DFT results

Sr2Au3Ga6 in P31m, neutral Ga interstitial, 33-atom cell, from the pure elements by r²SCAN → formation energy 0.88 eV
Y-Fe-Al compound Y2Fe3Al in R-3m, neutral iron antisite on the aluminum site, 24-atom cell, from the pure elements by r²SCAN → formation energy 0.74 eV
hafnium germanide (Hf3Ge) in P1, neutral hafnium self-interstitial, 32-atom cell, Ge-rich by GGA-PBEsol → formation energy 4.53 eV
La-Ir-Al compound LaIr2Al3 in P6/mmm, neutral aluminum antisite on the iridium site, 36-atom cell, from the pure elements by vdW-DF (remark: doubtful: it includes the strain energy of another functional's geometry) → formation energy 1.55 eV
LaTa2N4 in Cmcm, neutral N vacancy (next to 2 Ta), 42-atom cell, from the pure elements by r²SCAN → formation energy 3.20 eV
Ba-Au-Ga compound Ba3AuGa in Fmmm, neutral barium-site vacancy (4-fold site), 30-atom cell, from the pure elements by vdW-DF3-opt2 (remark: doubtful: it includes the strain energy of another functional's geometry) → formation energy 1.29 eV
USiSe in I4/mmm, neutral boron interstitial, 30-atom cell, from the pure elements by r²SCAN (remark: doubtful) → formation energy 0.32 eV
Y-Cu-Al compound Y2Cu7Al in P-4m2, neutral copper antisite on the aluminum site, 40-atom cell, from the pure elements by r2SCAN+SOC (remark: doubtful: it includes the strain energy of another functional's geometry) → formation energy 0.89 eV
4H-GeC in P63mc, neutral Ge vacancy (site 2 of 2), 32-atom cell, Ge-rich by MACE-MPA-0 (machine-learned potential) → formation energy 4.78 eV
silver chromium aluminum sulfide (AgCr4AlS8) in F-43m, neutral aluminum antisite on the chromium site, 28-atom cell, from the pure elements by r²SCAN (remark: not the ground state) → formation energy -0.38 eV
Mg-Pt-Pd compound MgPt6Pd in Fm-3m, neutral palladium-site vacancy, 32-atom cell, from the pure elements by GGA-PBEsol (remark: doubtful) → formation energy 1.75 eV
Mo3Pt2Cu3 in P-4m2, neutral Mo-on-Cu antisite (next to 4 Cu, 4 Mo and 4 Pt), 32-atom cell, from the pure elements by BLYP (remark: doubtful: it includes the strain energy of another functional's geometry) → formation energy 0.11 eV
Sr2AlNbO6 (strontium aluminum niobate) in I4/m, neutral oxygen-site vacancy (site 2 of 2), 40-atom cell, from the pure elements by GGA-PBEsol → formation energy 6.47 eV
MgSc2Au4Al in R-3m, neutral Sc vacancy, 32-atom cell, from the pure elements by mBEEF (remark: doubtful: it includes the strain energy of another functional's geometry) → formation energy 2.93 eV
ZrSeTe, neutral tellurium-site vacancy in a sheet, 36-atom cell, from the pure elements by DFT-LDA (remark: doubtful: it includes the strain energy of another functional's geometry) → formation energy 1.99 eV
Mg3YCu8 in Cm, neutral Mg-on-Cu antisite (site 4 of 4), 36-atom cell, from the pure elements by PET-OMAD-S (machine-learned potential) → formation energy 0.48 eV